Al₄N₂PAs [I4̄2m, tetragonal] / HSE06 / volume per atom: 15.2 Å³/atom
Ba2LaRuO6 [R-3], +2% uniaxial strain along [0001] / r2SCAN (remark: not the ground state) / magnetization M: 0.30 μB per atom